At the r²SCAN+U+rVV10 level, Rb3W2Cl9 (P63/mmc) shows a magnetic moment of 0.00 μB per atom.
According to r²SCAN, V<sub>3</sub>Ru<sub>3</sub>Ir<sub>2</sub> (Pmmm, no. 47) has a states at the Fermi level of 0.89 per eV per atom.
At the r²SCAN level, RbNaSeO<sub>3</sub> (P-3m1, no. 164) shows a field gradient Vzz (Rb) of 2.00 ×10²¹ V/m², a field gradient's asymmetry (Rb) of 0.00, a quadrupole coupling size (Rb) of 6.44 MHz, a highest NQR line (Rb) of 3.22 MHz, a field gradient Vzz (Se) of -33.8 ×10²¹ V/m² and a field gradient's asymmetry (Se) of 0.00.
According to r²SCAN, B2 EuS has a mean Bader charge (Eu) of 1.42 e and a mean Bader charge (S) of -1.42 e.
At the r²SCAN+U+rVV10 level, Cs<sub>3</sub>Cr<sub>2</sub>I<sub>9</sub> (P6<sub>3</sub>/mmc, no. 194) shows a largest spin moment within a sphere of 3.17 μB and a best other order less best altermagnet of -11 meV per magnetic atom.
According to r²SCAN, Tl<sub>3</sub>Mn<sub>2</sub>CrSe<sub>6</sub> (C2/m, no. 12) has a sizes of spin moments (with spin-orbit coupling, Mn) of 4.07 μB, a sizes of spin moments (with spin-orbit coupling, Cr) of 3.03 μB and a net spin moment (with spin-orbit coupling) of 11.18 μB per formula unit.
At the r²SCAN level, ordered Sr<sub>0.5</sub>Ca<sub>0.5</sub>Mg (P4/mmm, no. 123) shows a states at the Fermi level per eV per atom of its element (Sr 4d) of 1.03 and a states at the Fermi level per eV per atom of its element (Ca 3d) of 0.89.
According to r²SCAN, the 119Sn Mössbauer spectrum of Au5Sn6 (C2/m) has a mean isomer shift against CaSnO3 or SnO2 of 2.48 mm/s.
At the r²SCAN level, TiMnPd<sub>2</sub> (I4/mmm, no. 139) shows an interband ε2 (3 eV) of 18 and an interband ε2 (5 eV) of 8.3.
According to r²SCAN+rVV10, LaYAsSe (R3m) has a reflectance (450 nm) of 28 %, a reflectance (550 nm) of 24 %, a reflectance (633 nm) of 14 % and a reflectance (650 nm) of 13 %.
According to r²SCAN, LuAu2 (I4/mmm) has an interband ε2 (3 eV) of 8.8 and an interband ε2 (5 eV) of 8.1.
At the r²SCAN+rVV10 level, Tl<sub>2</sub>SrSnCl<sub>6</sub> (R3, no. 146) shows a mean Bader basin volume (Tl) of 34.3 Å³, a mean Bader basin volume (Sr) of 19.1 Å³, a mean Bader basin volume (Sn) of 23.6 Å³ and a mean Bader basin volume (Cl) of 33.7 Å³.
At the r²SCAN+rVV10 level, SrLaAgSe<sub>3</sub> (Cmcm, no. 63) shows an electrons per atom (filled shells, Ag 4d) of 9.8, a band centre from the valence band top (filled shells, Ag 4d) of -3.82 eV, an electrons per atom (filled shells, La 5d) of 1.9, an electrons per atom (filled shells, La 4f) of 0.2, a band centre from the valence band top (filled shells, La 4f) of -1.12 eV and an electrons per atom (filled shells, Se 4p) of 4.9.
According to r²SCAN, Y<sub>6</sub>Ge<sub>2</sub>TeS<sub>3</sub> (C2/m, no. 12) has a formation energy of -1.78 eV per atom.
According to r²SCAN, CaGeF<sub>6</sub> (P312, no. 149) has a bulk modulus of 46 GPa.
At the r²SCAN+rVV10 level, Rb<sub>2</sub>Np<sub>2</sub>TiS<sub>6</sub> (C2/m, no. 12) shows a site moments (Np) of 3.44 μB and a site moments (Ti) of 0.46 μB.